{"formula": "W4Si3", "sg": "P4/nmm", "xc": "DFT (r2SCAN)", "volume [Å³/atom]": 14}
{"formula": "GeMo2O7", "sg": "Pnma", "xc": "r2SCAN+rVV10", "volume [Å³/atom]": 11}
{"formula": "Li2Mo4O4(OH)N3", "sg": "C2/m", "xc": "r2SCANh", "volume [Å³/atom]": 10}
{"formula": "MgFeAlTe4", "sg": "P3m1", "xc": "DFT (r2SCAN)", "volume [Å³/atom]": 31}